Calculated properties

Crystal & Space group & Theory & Result \\
\hline
Ca₃Cu₂Ge₄ & C2/m, monoclinic & DFT-r2SCAN & mean net atomic charge of Ca from Bader analysis 1.42 e; mean net atomic charge of Cu from Bader analysis -0.46 e; mean net atomic charge of Ge from Bader analysis -0.83 e \\
BaCu₂F₈ & I-4, tetragonal & DFT-r2SCAN & mean net atomic charge of Ba from Bader analysis 1.79 e; mean net atomic charge of Cu from Bader analysis 1.58 e; mean net atomic charge of F from Bader analysis -0.62 e \\
Ca₄AlSn₃ & I4/mcm, tetragonal & DFT-r2SCAN & mean net atomic charge of Ca from Bader analysis 1.32 e; mean net atomic charge of Al from Bader analysis 0.55 e; mean net atomic charge of Sn from Bader analysis -1.95 e \\
Li₆PS₅At & Cc, monoclinic & DFT-r2SCAN & mean net atomic charge of Li from Bader analysis 0.89 e; mean net atomic charge of P from Bader analysis 1.59 e; mean net atomic charge of S from Bader analysis -1.21 e; mean net atomic charge of At from Bader analysis -0.86 e \\
Ba₈Pt₃As & R-3m, rhombohedral & r²SCAN+rVV10 & mean net atomic charge of Ba from Bader analysis 0.90 e; mean net atomic charge of Pt from Bader analysis -1.75 e; mean net atomic charge of As from Bader analysis -1.85 e \\
NiSn₂ & Cmce, orthorhombic & DFT-r2SCAN & mean net atomic charge of Ni from Bader analysis -0.42 e; mean net atomic charge of Sn from Bader analysis 0.21 e \\
CuAuSbTe & R-3m, rhombohedral & DFT-r2SCAN & mean net atomic charge of Cu from Bader analysis 0.22 e; mean net atomic charge of Au from Bader analysis -0.50 e; mean net atomic charge of Sb from Bader analysis 0.61 e; mean net atomic charge of Te from Bader analysis -0.32 e \\
Mo₃Rh₃Pd₂ & Immm, orthorhombic & DFT-r2SCAN & mean net atomic charge of Mo from Bader analysis 0.79 e; mean net atomic charge of Rh from Bader analysis -0.54 e; mean net atomic charge of Pd from Bader analysis -0.36 e \\